Calculated properties

| compound | space group | case | theory | remark | result |
|---|---|---|---|---|---|
| tetragonal perovskite PTO | - | substitutional vanadium on the Ti site, atoms exchanged with reservoirs of the pure elements | r2SCAN with HSE06 band edges | not checked against measurements | defect formation energy E^f for a mid-gap Fermi level 2.06 eV; thermodynamically stable charge state at E_F = E_VBM + E_g/2 0.00 e |
| carbon | No. 227 | substitutional Mg dopant complexed with a substitutional Ge dopant, charge +1, spin 1/2, about Cs symmetry, nucleus: Ge with 4 C at 1.85 to 2.35 Å and 1 Mg at 2.25 Å, part of the defect, 2.45 Å from the atom with the most spin | HSE06 | the isotropic part lacks core polarization | isotropic hyperfine coupling A_iso of the ⁷³Ge nucleus 23.4 MHz; b(⁷³Ge) (hyperfine tensor with A∥ = a + 2b) 1.20 MHz |
| S_Ti in C49-TiSi2(021) (Si termination, site depth 4.2 Å) | - | lattice parameters a < c < b, relaxed S sits off-site | BEEF-vdW on rescaled rev-vdW-DF2 geometries | the same calculation in rev-vdW-DF2 missed its lab check on pure metals; the real surface would probably be partly covered by its own adatoms | ΔE for host + H2S(g) → host with S replacing one Ti + H2(g) + Ti(s) 4.51 eV |
| zinc-blende gallium(III) phosphide | No. 216 | P vacancy complexed with substitutional Si on the Ga site, charge +1, spin 1/2, about Cs symmetry, nucleus: Ga with 4 P at 2.35 to 2.39 Å, 3.9 Å from the atom with the most spin | HSE06 | this charge is never the stable one | N↑ − N↓ in the atom's Voronoi cell 0.019 electrons; s-orbital spin population in the atom's PAW sphere 0.004 electrons; integrated p spin density inside the atomic PAW sphere 0.013 electrons; N_d↑ − N_d↓ in the atom's PAW sphere 0.003 electrons |
| ordered Hf0.5Zr0.5O2 | No. 7 | substitutional W on the Hf site complexed with substitutional Si on the Hf site, polar orthorhombic phase, Hf and Zr in alternate (001) planes, charge 0, spin 1, about C1 symmetry, nucleus: O with 1 W at 2.06 Å, 1 Hf at 2.10 Å and 1 Zr at 2.14 Å, 2.06 Å from the atom with the most spin | DD-PBE0 on HSE06 geometries | - | isotropic part of the ¹⁷O hyperfine tensor 2.43 MHz; anisotropic ¹⁷O hyperfine coupling constant b (A∥ = a + 2b) 2.15 MHz; oxygen-17 quadrupole coupling constant (QCC) 2.32 MHz; N↑ − N↓ in the atom's Voronoi cell 0.079 electrons |
| Ga-Zn-O in the amorphous phase (Ga:Zn at. ratio 1:1) | - | O atom (bonded to 1 Ga and 3 Zn; 3.27 Å from the defect) at an O vacancy (charge +2; the missing O was bonded to 2 Ga and 1 Zn; nearest metals Zn at 2.0 Å, Ga at 2.2 Å, Ga at 2.9 Å, Zn at 3.3 Å and Ga at 3.5 Å) | HSE06 on r2SCAN geometries | such values missed their lab check; a learned potential made the glass | ¹⁷O C_Q -3.07 MHz |
| (0001) surface of GaN, three quarters of its topmost gallium atoms capped by NH2 and the remainder by NH3, after exchanging 2.9 NH2 per square nanometer for chlorine | - | lateral cell area of 1.05 nm² | RPBE//r2SCAN+rVV10 | the polar slab has an unscreened field | modification-induced vacuum level shift, measured against the potential deep inside the slab 0.70 eV |
| In cluster of 6 atoms on β-Si3N4(10-10) carrying 4.5 NH2/nm² and 4.5 NH/nm² | - | unreacted with the surface | HSE06+D3(BJ)//r2SCAN+rVV10 | the same calculation in r2SCAN+rVV10 missed its lab check; the flat form may be barely stable, or a saddle; the flat form isn't level | heaped or upright minus flat-lying energy difference -0.67 eV |
| I transfer to the surface, SiI3OC(CH3)(CHC(CH3)(O))* → SiI2OC(CH3)(CHC(CH3)(O))* + I*, on Co/Si-terminated CoSi2(110) | - | - | rev-vdW-DF2 | this method missed its lab check; a lower, chelated state may have been missed; the saddle has no imaginary mode on a rigid slab | forward barrier E_a,fwd, referenced to the adsorbed reactant 0.21 eV |
| a-SiO2 (normal density, bond-switching model) | - | reaction Si-O + HBr → Si-Br + H-O of one molecule with one Si-O bond, one bond selected for low E_TS, r = 1.64 Å, CN(attacked Si) = 4 O, CN(leaving O) = 2 Si, θ(Si–O–Si) = 113° | PBE0-D3(BJ) on r2SCAN+rVV10 geometries | barely checked against measurements; the glass is a bond-switching model; probably about 0.2 eV too low, to judge by coupled cluster on molecules; the highest of 2 saddles | TS energy (relative to the isolated molecule and bare glass) 0.60 eV; energy barrier relative to the most stable pre-reaction complex at the bond 0.86 eV |
| Si–N bond rupture upon HF attack on the silicon nitride model compound Si(OH)3-NH2 in aqueous media | - | no additional explicit waters, 1 M etchant, associative pathway | ωB97M-V/SMD//B3LYP-D4 | this method missed its lab check; ωB97M-V's Si-N barriers are far below those from measured etch rates | contribution of the gas-phase electronic energy to Δ‡G at T = 25 °C 37.1 kJ mol⁻¹; implicit solvation contribution to the free energy barrier at 25 °C 2.0 kJ mol⁻¹; ΔZPE‡ at 25 °C -13.7 kJ mol⁻¹; thermal enthalpy correction to ΔG‡ (excluding ZPE) at 25 °C 3.9 kJ mol⁻¹; −TΔS‡ at 25 °C -9.4 kJ mol⁻¹ |
| bulk Ge (Fd-3m) containing Ti_Ge defects at a site fraction of 1.56% (6.8×10²⁰ cm⁻³) | - | neutral dopants in a periodic supercell, undoped r2SCAN lattice parameters, without SOC, CBM taken at L | r2SCAN | not checked against measurements | energy of the lowest split conduction-band-edge level in the doped crystal relative to the undoped edge 0.045 eV; spectral weight of the lowest level of the split conduction band edge 69 %; energy shift on doping of the second-lowest component of the split conduction band minimum 0.318 eV; spectral weight of the second-lowest level of the split conduction band edge 10 % |
| periodic bulk crystal of MnCl2 | R-3m | etch reaction MnCl2(s) + CH3CN(g) → MnCl2(CH3CN)(g) | r2SCAN+rVV10 | - | overall energy of reaction per atom etched 1.40 eV |
| gas-phase ligand exchange NiCl2 + Si(CH3)3(N(CH3)2) → Ni(N(CH3)2)Cl + SiCl(CH3)3 | - | - | ωB97X-D3(BJ) | - | molar reaction entropy Δ_rS at T = 298 K and p = 1 bar 12.6 J/(mol K); change in zero-point energy on reaction -1.9 kJ mol⁻¹ |
| H interstitial near the interface of SiO2 on both c-plane faces of 4H-SiC (model no. 3) | - | C-face (000-1) 4H-SiC/a-SiO2 interface 2, 2.4 Å on the SiO2 side, bonded to 1 O in the +1 state and to 1 O in the -1 state | HSE06 | one site in one model; shallow levels aren't counted; includes a wider rearrangement of the stack; its rebonding leaves an atom further out short of a bond; involves a charge that breaks a bond of the interface's own; the H stays a proton, with its electrons on the stack's own atoms; its depth differs with its charge | most stable defect charge state at the valence-band edge of 4H-SiC 1 e; stable charge state for E_F at the 4H-SiC conduction band minimum -1 e |
| rutile stannic oxide | - | substitutional Ag on the Sn site, charge 0, spin 1/2, about C2h symmetry, nucleus: O with 1 Ag at 2.02 Å and 2 Sn at 2.08 Å, 2.02 Å from the atom with the most spin, mean of 2 alike | DD-PBE0 on HSE06 geometries | - | isotropic part of the ¹⁷O hyperfine tensor -19.0 MHz; anisotropic ¹⁷O hyperfine coupling constant b (A∥ = a + 2b) -5.88 MHz; oxygen-17 quadrupole coupling constant (QCC) 9.28 MHz; N↑ − N↓ in the atom's Voronoi cell 0.032 electrons |
| first transition state in the aqueous oxidation of the Cd-S bond of Cd(OH)(H2O)2-SH (a cluster model of CdS) by H2O2 | - | 3 further explicit waters, etchant at 1 mol/L, multistep oxidation; at this point: Cd-O forms and Cd-O breaks | B3LYP-D4/C-PCM | - | interatomic distance r(Cd-S) for the bond to the departing group 2.503 Å; absolute value of the imaginary frequency 90 1/cm; incipient Cd–O bond length 2.784 Å; attack angle relative to the bond to the leaving group 172 deg |
| S on O's site near the interface of amorphous HfO2 on monolayer MoS2 | - | 5.5 Å into the amorphous HfO2 from interface 2, at a site bonded to 3 Hf | TASK | one site in one model; shallow levels aren't counted; a more oxidized form may be more stable; its depth differs with its charge | q_stable at E_F = E_V(monolayer MoS2) 4 e; ground-state defect charge q with ε_F at the monolayer MoS2 conduction-band minimum 0.00 e |
| beta-gallium(III) oxide | No. 12 | substitutional Si on the Ga site complexed with substitutional Mg on the Ga site, charge +1, spin 1/2, on the Ga site with 4 O at a mean 1.84 Å and the Ga site with 6 O at a mean 2.00 Å, about C1 symmetry, nucleus: O with 3 Ga at 1.85 to 1.94 Å, 2.72 Å from the atom with the most spin | HSE06 | - | integrated p spin density inside the atomic PAW sphere 0.039 electrons |
| In-Zn-O in the amorphous phase (In:Zn at. ratio 1:1) | - | O atom (bonded to 3 In and 2 Zn; to 3 In and 1 Zn without the defect; 3.66 Å from the defect) at interstitial H (charge +1; as a hydroxyl; nearest metals Zn at 2.5 Å, Zn at 2.5 Å, Zn at 2.5 Å, In at 2.7 Å and In at 2.8 Å) | HSE06 on r2SCAN geometries | such values missed their lab check; a learned potential made the glass; includes a lasting rearrangement of the glass | ¹⁷O C_Q 2.65 MHz |
| amorphous InGaZnO_x (In/Ga/Zn molar ratio 2/2/1) | - | O atom (of a hydroxyl; neighbours Ga at 2.08 Å (which has 5 O), In at 2.23 Å (6 O), In at 2.33 Å (5 O); H at 0.973 Å; 0.97 Å from the defect) at interstitial H (charge +1; as a hydroxyl; nearest metals Ga at 2.5 Å, In at 2.7 Å, Ga at 2.8 Å, Zn at 2.8 Å and In at 2.9 Å) | LAK with a full core hole on r2SCAN geometries | such values missed their lab check; a learned potential made the glass | E_onset(with defect) − E_onset(without defect) for the same atom's O K-edge absorption 1.89 eV; O K-edge absorption centroid shift relative to the same atom without the defect 0.76 eV |
| H interstitial in 1:2:1 (In:Ga:Zn) amorphous In-Ga-Zn oxide | - | 171-atom supercell, sample 6 | r2SCAN | a learned potential made the glass; the activation energy is too high, to judge by measurements | migration energy for long-range transport measured from the global-minimum site, charge state +1 0.95 eV |
| vacant O site near the junction of HfSiO4 with the (001) surface of Si | - | 7.4 Å into amorphous HfSiO4 from interface 2 = lower (001) Si face against HfSiO4, 1 Hf + 1 Si coordinated site | HSE06 | one site in one model | total spin magnetisation in charge state +2 0.00 Bohr magnetons; shortest distance between neighboring atoms across the vacancy, Si-Hf, charge state +2 5.24 Å |
| titanium tantalum nitride TiTaN2 | No. 141 | fluorine trapped by the titanium vacancy, F, neighbours: 6×N, 2×Ta, 1×Ti | RPBE on rescaled r2SCAN geometries | not checked against measurements; the real crystal is probably full of vacancies, unlike this ideal one | vacancy trapping energy of interstitial fluorine neglecting zero-point energy (positive when trapping is favorable) 1.43 eV; trapping energy of interstitial fluorine at the vacancy (positive if trapping is favourable, including r2SCAN zero-point energy) 1.43 eV |
| amorphous-phase Al2SiO5 | - | reaction Al-O + NH3 → Al-NH2 + H-O of one molecule with one Al-O bond, after reaction at a representative 1.8 Å Al–O bond, attacked Al with 4 O neighbours, leaving O with 1 Si and 2 Al at 92°, 138° to the bond | r2SCAN+rVV10 | a learned potential made the glass; other bonds change too | net charge on the attacked Al by Bader partitioning 2.48 e; Bader charge on the leaving O atom -1.54 e; Bader charge q of the N from the incoming molecule -1.65 e; QTAIM charge of the transferred H atom 0.66 e |
| zinc-blende gallium(III) arsenide | No. 216 | Li interstitial complexed with substitutional Si on the As site, most stable geometry for each charge state | HSE06 | - | change in defect formation energy at -1.5% volumetric strain under hydrostatic deformation, charge state 0 42 meV; change in defect formation energy at +1.5% volumetric strain under hydrostatic deformation, charge state 0 -41 meV; change in defect formation energy at -2% biaxial strain in the (001) plane, most favorable orientation, charge state 0 70 meV; change in defect formation energy at +2% biaxial strain in the (001) plane, most favorable orientation, charge state 0 -58 meV; strain-induced shift in formation energy for the lowest-energy defect orientation, uniaxial stress along [110], -1% strain, q = 0 14 meV; strain-induced shift in formation energy for the lowest-energy defect orientation, uniaxial stress along [110], +1% strain, q = 0 -17 meV |
| defect-free freestanding 1H-WS2 monolayer with one P atom on it | - | at the transition state for permeation | r2SCAN+rVV10 | - | harmonic wavenumber ν̃ of the highest-frequency guest mode (rigid membrane) 583 1/cm; 2nd highest harmonic wavenumber of the guest with the sheet frozen 572 1/cm; 3rd highest harmonic vibrational frequency of the guest (sheet fixed) 151 1/cm |
| Ni3Si | Pm-3m | Nb on Ni's site, rich limits set by the pure elements or spontaneous vacancies, ignoring other compounds | optB86b-vdW on r2SCAN geometries | not checked against measurements | defect formation energy of dissolved Nb, Ni-rich chemical potentials, bulk Nb reference 1.12 eV; defect formation energy of dissolved Nb, Si-rich chemical potentials, bulk Nb reference 0.52 eV |
| (110) MgF2 | - | ligand transfer F* + SOCl2 → Cl* + SOFCl, which hands Cl to a top Mg atom (originally bonded to 5 F), lateral cell area of 1.58 nm² | transition-state theory on HSE06-D3(BJ)//r2SCAN+rVV10 | r2SCAN+rVV10 missed its lab check on barriers; a lower path may exist; the products lie above the transition state | log10 of the gas-surface reaction rate per open site in s⁻¹ at 1 Torr and 250 °C, gas phase as the initial state -1.5; log10 of the gas-surface reaction rate per open site in s⁻¹ at 1 Torr and 350 °C, gas phase as the initial state -1.1; base-10 logarithm of the forward rate constant in s⁻¹ at 150 °C, with the adsorbed state as the initial state -2.0; base-10 logarithm of the forward rate constant in s⁻¹ at 250 °C, with the adsorbed state as the initial state 0.8; base-10 logarithm of the forward rate constant in s⁻¹ at 350 °C, with the adsorbed state as the initial state 2.8 |
| product complex of the gas-phase ligand exchange MoCp2Cl2 + BH3 → MoHCp2Cl + BH2Cl | - | singlet spin state | r2SCAN-D4//ωB97X-D3(BJ) | not checked against measurements | enthalpy change from the free reactants at 298 K -117.9 kJ mol⁻¹ |
| (0001) surface of rhenium carrying 3.8 O per nm² on the terrace | - | etch step *ReO2 + *O → ReO3(g) (the Re is an adatom, and takes O from the terrace), lateral cell area of 1.05 nm² | rev-vdW-DF2//r2SCAN+rVV10 | not checked against measurements | ΔE to the adsorbed final state, prior to desorption 0.63 eV; energy of reaction forming the adsorbed product, lowest-energy structure found 0.46 eV |
| N on O's site with added F near the interface of amorphous SiO2 on amorphous InGaZnO4 | - | 3.0 Å into the amorphous InGaZnO4 from interface 1 | HSE06 | one site in one model; one charge is only metastable; includes a wider rearrangement of the stack; an unsure charge correction; its depth differs with its charge; this method missed its lab check | +5/+4 CTL referenced to the VBM of amorphous InGaZnO4 -1.19 eV; +4/+3 CTL referenced to the VBM of amorphous InGaZnO4 3.82 eV |